{"formula": "CoPY2", "sg": "P2_1/m", "xc": "DFT-r2SCAN", "plasma frequency [eV]": 1.17, "rms Fermi velocity [×10⁵ m/s]": 1.82, "resistivity times mean free path [×10⁻¹⁶ Ω m²]": 74.3, "lowest plasma frequency [eV]": 1.05, "highest plasma frequency [eV]": 1.34, "resistivity times mean free path along best axis [×10⁻¹⁶ Ω m²]": 59.1}
{"formula": "Cu5Sb", "sg": "Cmmm", "xc": "DFT-r2SCAN", "plasma frequency [eV]": 7.28, "rms Fermi velocity [×10⁵ m/s]": 9.63, "resistivity times mean free path [×10⁻¹⁶ Ω m²]": 9.24, "lowest plasma frequency [eV]": 6.91, "highest plasma frequency [eV]": 7.54, "resistivity times mean free path along best axis [×10⁻¹⁶ Ω m²]": 8.86}
{"formula": "CaSc2Zn9", "sg": "R-3m", "xc": "DFT-r2SCAN", "plasma frequency [eV]": 4.55, "rms Fermi velocity [×10⁵ m/s]": 5.11, "resistivity times mean free path [×10⁻¹⁶ Ω m²]": 13.0, "lowest plasma frequency [eV]": 4.21, "highest plasma frequency [eV]": 4.71, "resistivity times mean free path along best axis [×10⁻¹⁶ Ω m²]": 11.9}
{"formula": "Pd3Si5Sr2", "sg": "Ibam", "xc": "DFT-r2SCAN", "plasma frequency [eV]": 3.43, "rms Fermi velocity [×10⁵ m/s]": 5.00, "resistivity times mean free path [×10⁻¹⁶ Ω m²]": 22.3, "lowest plasma frequency [eV]": 2.91, "highest plasma frequency [eV]": 3.68, "resistivity times mean free path along best axis [×10⁻¹⁶ Ω m²]": 19.3}
{"formula": "Hf2NiSi2", "sg": "P4/mbm", "xc": "DFT-r2SCAN", "plasma frequency [eV]": 2.82, "rms Fermi velocity [×10⁵ m/s]": 3.61, "resistivity times mean free path [×10⁻¹⁶ Ω m²]": 25.1, "lowest plasma frequency [eV]": 2.78, "highest plasma frequency [eV]": 2.88, "resistivity times mean free path along best axis [×10⁻¹⁶ Ω m²]": 24.0}
{"formula": "Sn4BiSb2", "sg": "R-3m", "xc": "r²SCAN+rVV10", "plasma frequency [eV]": 5.92, "rms Fermi velocity [×10⁵ m/s]": 11.1, "resistivity times mean free path [×10⁻¹⁶ Ω m²]": 16.6, "lowest plasma frequency [eV]": 4.80, "highest plasma frequency [eV]": 6.40, "resistivity times mean free path along best axis [×10⁻¹⁶ Ω m²]": 14.5}
{"formula": "Ag5Cu2La5", "sg": "C2/m", "xc": "DFT-r2SCAN", "plasma frequency [eV]": 2.69, "rms Fermi velocity [×10⁵ m/s]": 3.07, "resistivity times mean free path [×10⁻¹⁶ Ω m²]": 22.6, "lowest plasma frequency [eV]": 2.19, "highest plasma frequency [eV]": 3.34, "resistivity times mean free path along best axis [×10⁻¹⁶ Ω m²]": 16.0}
{"formula": "Co3Ge4Zr2", "sg": "Cmce", "xc": "DFT-r2SCAN", "plasma frequency [eV]": 2.24, "rms Fermi velocity [×10⁵ m/s]": 2.31, "resistivity times mean free path [×10⁻¹⁶ Ω m²]": 25.3, "lowest plasma frequency [eV]": 1.92, "highest plasma frequency [eV]": 2.68, "resistivity times mean free path along best axis [×10⁻¹⁶ Ω m²]": 17.4}
{"formula": "Ge6Mg7Sm4", "sg": "C2/m", "xc": "DFT-r2SCAN", "plasma frequency [eV]": 2.23, "rms Fermi velocity [×10⁵ m/s]": 3.22, "resistivity times mean free path [×10⁻¹⁶ Ω m²]": 35.2, "lowest plasma frequency [eV]": 1.66, "highest plasma frequency [eV]": 2.75, "resistivity times mean free path along best axis [×10⁻¹⁶ Ω m²]": 24.7}
{"formula": "Zr3Mo", "sg": "P4/mmm", "xc": "DFT-r2SCAN", "plasma frequency [eV]": 5.47, "rms Fermi velocity [×10⁵ m/s]": 4.13, "resistivity times mean free path [×10⁻¹⁶ Ω m²]": 7.15, "lowest plasma frequency [eV]": 4.41, "highest plasma frequency [eV]": 5.93, "resistivity times mean free path along best axis [×10⁻¹⁶ Ω m²]": 5.92}
{"formula": "Ir5Si3Zr2", "sg": "Cmc2_1", "xc": "DFT-r2SCAN", "plasma frequency [eV]": 2.06, "rms Fermi velocity [×10⁵ m/s]": 2.65, "resistivity times mean free path [×10⁻¹⁶ Ω m²]": 33.3, "lowest plasma frequency [eV]": 1.40, "highest plasma frequency [eV]": 2.41, "resistivity times mean free path along best axis [×10⁻¹⁶ Ω m²]": 23.6}
{"formula": "BaAuIn2Si", "sg": "I4mm", "xc": "DFT-r2SCAN", "plasma frequency [eV]": 4.24, "rms Fermi velocity [×10⁵ m/s]": 7.52, "resistivity times mean free path [×10⁻¹⁶ Ω m²]": 21.9, "lowest plasma frequency [eV]": 2.79, "highest plasma frequency [eV]": 4.80, "resistivity times mean free path along best axis [×10⁻¹⁶ Ω m²]": 17.6}